First-principles data

At the r2SCAN+rVV10 level, tetragonal Cd4BeTe5 in I-4 shows an incompressibility of 46 GPa.
At the r2SCAN+rVV10 level, orthorhombic ScSbO4 in Cmmm shows a magnetic moment of 0.0 μ_B/atom.
At the r²SCAN level, Th5Sc3 in Cmmm shows an incompressibility of 53 GPa.
At the DD-r2SCANH level, monoclinic Al3BN4 in Cm shows a theoretical band gap of 6.2 eV.
At the r2SCAN, with independent particles level, tetragonal TbCo9Si2 in I4_1/amd shows an Im(ñ) of the film at 193 nm of 1.80 and a 193 nm refractive index (RI) of the film of 1.56.
According to GGA-PBEsol, FeB-type HfB in Pnma has an incompressibility of 206 GPa.
According to r²SCAN, orthorhombic Hf3Pd4Si4 in Immm has a ΔHf of -0.9 eV atom⁻¹.
At the phonons alone in r2SCAN, at 300 K level, monoclinic Sc6N5 in C2/m shows an electron MFP at 300 K of 14.7 nm and an intrinsic (phonon-limited) resistivity ρ at 300 K of 18.74 micro-ohm cm.
According to r²SCAN, trigonal TiNb2C2 in P-3m1 has a ΔHf of -0.7 eV atom⁻¹.
At the a thermal average over PBEsol's bands (fitted to HSE06's) level, tetragonal MgBeSe2 in I-42d shows a conduction-band conductivity mass m*σ based on HSE06 band energies of 0.389 m₀.
In experiments on MoO3 (orthorhombic MoO3 type, Pnma), the formation enthalpy is -180.3 kcal/mol, or -1.955 eV/atom (298 K). At the r²SCAN level, β′-molybdenum(VI) oxide shows a ΔHf of -2.1 eV atom⁻¹.
According to phonons alone in r2SCAN, at 300 K, hexagonal CaPd2Ga in P6_3/mmc has an electron mean free path λ at 300 K (r2SCAN, with any SOC correction) of 10.2 nm and a phonon-limited electrical resistivity at 300 K (r2SCAN, including any spin-orbit correction) of 11.48 micro-ohm cm.
At the r²SCAN level, Ra3Mo2O9 in R-3c shows a D_calc of 7.67 g/cc and a cohesive energy of the solid of 5.68 eV atom⁻¹.
At the r2SCAN, with HSE06's ε∞ level, monoclinic SrLaMgRuO6 in Pc shows a static dielectric constant of 22.
At the G0W0 with spin-orbit coupling level, Mg3Nb2O8 in I41/a shows a theoretical band gap of 5.9 eV.
According to r²SCAN, cubic Nd4OsIn in F-43m has an incompressibility of 61 GPa.
According to r²SCAN, the (001) surface of TiCu3Zn in Cmcm has a WF of 4.5 eV.
At the r²SCAN level, tetragonal Cu3NbO4 in I-42m shows a mean atomic volume of 12 A^3/atom.
At the Boltzmann equation in r2SCAN level, trigonal PdIr2F9 in P321 shows a fractional contribution of intermode tunnelling to κph at T = 300 K from the phonon Boltzmann equation in r2SCAN of 8.65 % and an average frequency-normalised phonon linewidth at 300 K (Boltzmann transport, r2SCAN) of 4.34 %.
According to r²SCAN, cubic ThRu3C(110) surface in Pm-3m has a WF of 3.8 eV.
At the Boltzmann equation in r2SCAN, with Cd's mass set to 200.6 level, tetragonal Mg2CdZn2S5 in I-4m2 (temperature: 300, mass of: Cd, mass: 200.6) shows an orientation-averaged phonon thermal conductivity at 300 K from the Boltzmann transport equation using r²SCAN and a modified mass for one element of 7.93 W/m·K, a r2SCAN Boltzmann-transport lattice thermal conductivity κl along the best-conducting direction at 300 K after mass substitution on one element of 9.42 W/m·K, a lattice thermal conductivity along the least conductive direction at 300 K (BTE, r2SCAN, one element's atomic mass modified) of 4.93 W/m·K, a κ_lat anisotropy ratio (max/min) at 300 K from the r2SCAN phonon BTE with mass substitution on a single element of 1.91, an isotopically pure average lattice thermal conductivity at 300 K (r2SCAN, BTE, one element's mass changed) of 8.26 W/m·K and a mean fractional linewidth ⟨Γ/ω⟩ at T = 300 K from the phonon BTE (r2SCAN, one element assigned a different mass) of 1.40 %.
According to r²SCAN, CaZr(BO3)2 in R-3 has an incompressibility of 123 GPa.
According to r²SCAN, tetragonal ScHf4N4(100) surface in I4/m has a WF of 2.9 eV.
According to r²SCAN, rhombohedral Sc4ZrO(01-15) surface in R-3m has a surface energy of 1.3 J/m².
At the r²SCAN level, tetragonal Zn2SiSe4 in I-4 shows a shear modulus G of 28 GPa and a modulus of elasticity of 70 GPa.
According to DD-RSH-CAM with spin-orbit coupling, tetragonal Ga4GeSb2Te in I-42m has a theoretical band gap of 0.7 eV.
According to Boltzmann equation in r2SCAN+rVV10, tetragonal Ba2Sr2As2O in I4/mmm has a fractional contribution of intermode tunnelling to κph at T = 300 K from the phonon Boltzmann equation in r2SCAN of 8.64 %, a max-to-min anisotropy ratio of the phonon thermal conductivity at 300 K from r²SCAN BTE calculations of 1.41, a r2SCAN BTE phonon thermal conductivity κph in the direction of poorest heat conduction at 300 K of 1.39 W/m·K, an average frequency-normalised phonon linewidth at 300 K (Boltzmann transport, r2SCAN) of 4.69 % and a r²SCAN+rVV10 κl,avg at T = 300 K of 1.77 W/m·K.
According to G0W0 with spin-orbit coupling, triclinic Ba2Te3 in P-1 has a theoretical band gap of 1.9 eV.
At the r2SCAN, from the optical spectrum level, TmTaB4 in Pbam shows a ħω_p (Drude) of 2.18 eV.
At the r2SCAN+rVV10 level, the (0001) surface of 1T-GeS2 in P-3m1 shows an ionization potential (IP) of 6.7 eV.
According to GGA-PBEsol, tetragonal La4Bi3Te(001) surface in I4/mmm has a surface energy of 0.5 J/m².
According to Boltzmann equation in r2SCAN+U, triclinic CuV2O6 (copper metavanadate) in P-1 (remark: without scattering by spins) has a κL,max/κL,min at 300 K from the r²SCAN+U phonon BTE of 2.88, a lattice thermal conductivity along the least conductive direction at 300 K (BTE, r2SCAN+U) of 2.69 W/m·K, a r2SCAN+U BTE lattice thermal conductivity κ_lat at 300 K, averaged over x, y and z of 5.15 W/m·K and an average lattice thermal conductivity at 300 K for a grain size of 20 nm (r2SCAN+U) of 3.47 W/m·K.